First-principles data

## Na2AgCuTe2 (P-6m2)
r2SCAN50 results
cell volume per atom: 24.9 Å³ per atom

## Sr2Ni2As2N (C2/m), +1% uniaxial strain along [001]
HSE06 hybrid DFT results
density of states within about 0.2 eV of the Fermi energy: 0.421 states/eV per atom

## V2SSe3 (Pmn21), on the lattice of Sn2SSe3
DFT-LDA results
theoretical band-gap energy: 0.00 eV

## SrMnNiAs2 (I-4m2)
PBEsol+DMFT results
theoretical band-gap energy: 0.00 eV

## ordered PbHgS1.5Te0.5 (Pmmm, orthorhombic)
DFT-LDA results
remark: doubtful: it includes the strain energy of another functional's geometry
formation enthalpy: -0.46 eV per atom

## AuScBrI3 (P1)
optB88-vdW results
remark: doubtful: it includes the strain energy of another functional's geometry
formation enthalpy: -1.29 eV per atom

## ordered Hf0.5Ti0.5Se2 (Cm, monoclinic)
HSE06+D3(BJ) results
remark: doubtful: it includes the strain energy of another functional's geometry
ΔE vs. C2/m order: 1.023 meV atom⁻¹

## Mg2CdAuZn4 (Pm)
rMS-RPBEl results
density of states within about 0.2 eV of the Fermi energy: 0.374 states/eV per atom

## W3ZrS7Te (P3m1), at 2 GPa
rev-vdW-DF2 results
cell volume per atom: 19.0 Å³ per atom

## AuFeIBr3 (P1, triclinic)
r2SCANh results
theoretical band-gap energy: 1.62 eV

## Mo2WAl (P4/mmm, tetragonal)
PET-MAD-S 1.6 (machine-learned potential) results
elastic stiffness constant C44: 83.97 GPa
ν_H: 0.340
polycrystalline P-wave velocity: 5.340 km s⁻¹
transverse elastic wave velocity in the polycrystal: 2.631 km s⁻¹
elastic Debye temperature θ_D: 353.8 K

## C4H24Cl2N8NiO8Te4 (P-1, triclinic)
PBEsol+SOC results
maximum spin magnetic moment on a single atom: 0.663 μ_B
maximum absolute local orbital moment: 0.043 μ_B

## C4O2Se4 (P21/c), at 6 GPa
HSE06+D3 results
theoretical band-gap energy: 3.07 eV

## RuIrCuZn (F-43m, cubic)
PET-OMat-S (machine-learned potential) results
cell volume per atom: 13.8 Å³ per atom

## ZrCuAl (Imma), -1.5% uniaxial strain along [010]
r2SCAN meta-GGA results
density of states within about 0.2 eV of the Fermi energy: 1.102 states/eV per atom
strain-induced change in total energy: 2.619 meV atom⁻¹
uniaxial stress σ (positive in tension): -3.410 GPa

## La3RhIn3Sn2 (P-62m, hexagonal)
PET-MAD-S 1.6 (machine-learned potential) results
lowest Γ-point phonon frequency excluding acoustic modes (imaginary reported as negative): 56.02 cm-1